| Crystal | System | Method | Remark | Result |
|---|---|---|---|---|
| near-interface N_O in an a-Al2O3/a-In3GaZn2O8 stack | 6.9 Å into the amorphous In3GaZn2O8 from interface 1 | HISS | one site in one model; a metastable level in HSE06; the glass itself may hold the carrier; includes a wider rearrangement of the stack; the same calculation in HSE06 missed its lab check | transition level above valence band of amorphous In3GaZn2O8 (+3/+2) 2.29 eV; transition level above valence band of amorphous In3GaZn2O8 (+2/+1) 2.62 eV; transition level above valence band of amorphous In3GaZn2O8 (+1/0) 2.58 eV |
| an O vacancy with added S near the interface of amorphous HfO2 on amorphous In3GaZn2O8 | 0.1 Å into the amorphous HfO2 from interface 1 | r²SCAN | one site in one model; the glass itself may hold the carrier; the defect moves or rebonds away from this site; includes a wider rearrangement of the stack; its depth differs with its charge; the same calculation in HSE06 missed its lab check | transition level above valence band of amorphous In3GaZn2O8 (+6/+4) 0.43 eV; transition level above valence band of amorphous In3GaZn2O8 (+4/0) 0.73 eV |